Q: What does HSE12s give for Ca1 Ir2 Pb7 (I4/mmm, #139)?
A: The theoretical electronic band gap is 0.0 eV.

Q: What does HSE06 give for tetragonal PbBi$_2$Ta$_2$O$_9$ (on the lattice of BaBi2Ta2O9)?
A: The strong optical absorption onset E$_{onset}$ at 10 μm⁻¹ is 4.702 eV, the optical reflectance for 589 nm light is 17.27 %, the refractive index at 589 nm is 2.422, the extinction coefficient k at 589 nm is 0.000, the refractive index at 193 nm is 2.890 and the extinction coefficient k at 193 nm is 1.875.

Task: estimate the r²SCAN+rVV10 result for PS2 (P-3m1).
Answer: formation energy -0.1 eV per atom

Task: estimate the r²SCAN+D3(BJ) result for As1 Cl5 La2 Na2 (I4/mmm, #139).
Answer: volume per atom 31 A^3/atom

Task: estimate the GGA-PBEsol result for Fe2Rh5Pt (I4/mmm) (+3% biaxial strain in the (001) plane, other dimensions held).
Answer: net magnetization 1.0 μB/atom

Task: estimate the RPA@r²SCAN result for As2 Ba1 Nb1 (R$\bar{3}$m, #166).
Answer: formation energy -0.8 eV per atom

Task: estimate the LDA result for zinc tin antimonide (I$\bar{4}$2d, #122).
Answer: formation energy 0.0 eV per atom

Q: What does GGA-PBEsol give for Cd5 Mg2 Te7 (R3m, #160) (-2.4% uniaxial strain along [0001])?
A: The directional harmonic mean hole mass ⟨1/m$_h$*⟩⁻¹ is 0.222 m₀, the energy relative to the unstrained structure is 2.926 meV atom⁻¹ and the axial stress under uniaxial loading (tensile positive) is -1.108 GPa.

Q: What does r²SCAN+D3(BJ) give for GeBr4 (C2/c) (at 8 GPa) (remark: doubtful)?
A: The directional harmonic mean hole mass ⟨1/m$_h$*⟩⁻¹ is 0.621 m₀.

Q: What does GGA-PBEsol give for tungsten digermanide (Pnma, #62)?
A: The mean density of states in a window of roughly ±0.4 eV centred on E$_F$ is 0.140 states/eV per atom.

Task: estimate the HSE06 result for ordered K$_{0.5}$Rb$_{2.5}$AuBr$_2$ (C2/m, #12).
Answer: volume per atom 43 A^3/atom

Q: What does PET-OMAD-S (machine-learned potential) give for rhombohedral tetraaluminium tricarbide (+2.4% shear strain between [1-100] and [11-20])?
A: The energy relative to the unstrained structure is 1.841 meV atom⁻¹ and the shear stress τ is 2.155 GPa.